First-principles data

According to DFT (PBE), Cs2AgPCl6 [P4/mmm] (at 6 GPa) has a calculated band gap of 0.00 eV.

According to DFT (PBE), Hf4Cr5Mn3 [P63/mmc] has a volume of 14.6 Å³/atom.

At the PBE+D3(BJ) level, Mo2Sn2S7Se [#156] shows an energy of formation of -0.50 eV/atom.

At the MACE-MPA-0 (machine-learned potential) level, V2Al5 [P4/mbm] shows a volume of 15.8 Å³/atom.

At the rev-vdW-DF2 level, AuAlN2 [#160] shows a volume of 12.5 Å³/atom.

At the r2SCAN meta-GGA level, Pt2CuAl6 [#164] (P = 2 GPa) shows a lattice constant a of 4.088 Å, a lattice constant c of 10.22 Å, a density of 6.912 g/cm³, a mean distance to the nearest neighbour of 2.506 Å, a shortest distance from Al to its first shell of neighbours of 2.481 Å and a longest distance from Al to its first shell of neighbours of 2.982 Å.

At the DFT-LDA level, Al2B2N3P [#187] (remark: doubtful: it includes the strain energy of another functional's geometry) shows an energy of formation of 0.95 eV/atom.

At the PET-OMat-S (machine-learned potential) level, kieserite-type MgH2SeO5 (uniaxial strain ε = -3% along [010]) shows a volume of 11.2 Å³/atom.